Computed values

optB86b-vdW run on K2PdS2 (Immm) finished: volume per atom = 24 Å³/atom